Calculated properties

compound & symmetry & functional & remark & surface energy per unit area [J/m2] \\
\hline
SnGeSi$_2$ (111) surface & Pna2$_1$ & r2SCAN meta-GGA & may be polar & 1.16 \\